crystal  space group  system  expt.  functional  remark  result
monoclinic Ba3In2As3P  C2  at 3 GPa  -  GGA-PBEsol  -  volume per atom 28.9 Å^3/atom
hexagonal SrPtAl  P-62m  -  -  HSE12s  -  calculated bandgap energy 0.00 eV
trigonal ZrMoSe3Te  P3m1  -  -  vdW-DF-cx  -  volume per atom 23.4 Å^3/atom
tetragonal SrTa2O6  P4/mmm  -  -  GGA-PBEsol  -  G_Hill 97.72 GPa; isotropic Young's modulus in the Voigt–Reuss–Hill (VRH) scheme 254.2 GPa; elastic stiffness c11 450.6 GPa; elastic stiffness c12 62.56 GPa; elastic stiffness c13 111.2 GPa
orthorhombic Cd5S3SeTe  Imm2  -  -  LDA  -  ΔHf -0.56 eV per atom
monoclinic CuHg2GaSe3S  Cm  -  -  HSE06  -  ΔHf -0.46 eV per atom
GaScInN3  Imm2  -  -  r²SCAN+rVV10  -  electron effective mass 0.17 m₀
orthorhombic TiNbW2N4  Pmm2  -  -  optPBE-vdW  -  DOS near EF (about ±0.2 eV) 0.315 states/eV per atom
WMoGa  I4mm  -  -  rSCAN  -  DOS near EF (about ±0.2 eV) 0.781 states/eV per atom; Fermi velocity averaged over the Fermi surface 3.733 10⁵ m/s
tetragonal In5Ga2P7  I-4m2  -  -  HSE06  -  electron effective mass 0.10 m₀
rhombohedral ordered MgS0.2Te0.8  R3m  -  -  r²SCAN  -  ΔHf -1.14 eV per atom
tetragonal HfGe5N8  I-4  -  -  r²SCAN  -  volume per atom 12.0 Å^3/atom
LaAg3Ga  I4mm  -  -  MS1  -  ΔHf -0.33 eV per atom
tetragonal La2IrCuC  P4/mmm  -  -  vdW-DF  -  DOS near EF (about ±0.2 eV) 0.474 states/eV per atom
orthorhombic In2SSe2  Imm2  -  -  GGA-PBEsol  doubtful: two programs disagree under PBEsol; without LO-TO splitting  highest optical phonon frequency at Γ 331 cm-1
trigonal CdHg2Zn3S6  P3m1  -  -  PBEsol+U  -  electron effective mass 0.08 m₀
Fe2RuZn3  P4/mmm  -  -  GGA-PBEsol  -  magnetic moment 0.87 μB/atom
K2TiRuC6  Fm-3m  -  -  GGA-PBEsol  -  ΔHf 1.60 eV per atom
Ag4CuSi  P4/mmm  -  -  HSE06  -  ΔHf 0.31 eV per atom
monoclinic CdSnZn2Te4  C2/m  -  -  PET-OMat-S (machine-learned potential)  -  ΔHf -0.24 eV per atom
rhombohedral MgB2GeO6  R-3  -  -  GGA-PBEsol  -  elastic stiffness c13 72.73 GPa; elastic stiffness c33 223.0 GPa; elastic stiffness c44 72.15 GPa; Hill-averaged Poisson ratio 0.243; longitudinal sound velocity vl (polycrystalline) 8.508 km/s; polycrystalline shear wave velocity 4.958 km/s
tetragonal BaRhIrAl2  I-4m2  -  -  SG4  -  bulk modulus K 78 GPa
tetragonal Zr2SiAsTe2  P-4m2  -  -  r²SCAN+D3(BJ)  -  lowest q = 0 optical phonon frequency ν_opt (minus sign if imaginary) 68.05 cm-1
tetragonal ordered In0.5Al0.5Ge  P4/mmm  -  -  r²SCAN  -  volume per atom 20.4 Å^3/atom
rhombohedral HgMg2S2Se  R3m  -  -  PET-OMAD-S (machine-learned potential)  -  bulk modulus K 53 GPa
r-BN  R3m  +1% biaxial strain in the (0001) plane  BN (cubic, F-43m): hole mobility = 500 cm²/(V s) (300 K, p-type, acceptor concentration 5e18 cm-3)  PBEsol on HSE06 bands + SOC  -  one-third of the trace of the hole mobility tensor at 300 K 136.3 cm²/Vs; average hole mobility in the strained plane at 300 K 190.7 cm²/Vs; 300 K hole mobility in the direction normal to the strained plane 27.73 cm²/Vs
HfSi3C4  R3m  -  -  r²SCAN  -  volume per atom 11.7 Å^3/atom
trigonal In6P5Sb  P3m1  -  -  r²SCAN  -  volume per atom 27.2 Å^3/atom
tetragonal Al  I4/mmm  -  -  GGA-PBEsol  doubtful: the cell is unstable against strain in DFT  elastic stiffness c11 36.07 GPa; elastic stiffness c12 114.7 GPa; elastic stiffness c13 65.46 GPa; elastic stiffness c33 124.2 GPa; elastic stiffness c44 34.68 GPa
rhombohedral NaNbS3  R-3  -  -  AM05  without LO-TO splitting  highest optical phonon frequency at Γ 401 cm-1
Heusler Co2MnGa  -  +0.8% uniaxial strain along [110]  -  HSE06  doubtful  lowest q = 0 optical phonon frequency ν_opt (minus sign if imaginary) 174.8 cm-1
SrGeTeO6  P312  -  -  r²SCAN  -  lowest q = 0 optical phonon frequency ν_opt (minus sign if imaginary) 126.4 cm-1; mean electronic dielectric constant ε∞ 3.223; polarization-averaged long-wavelength refractive index 1.795; linear birefringence (e-ray index minus o-ray index) -0.155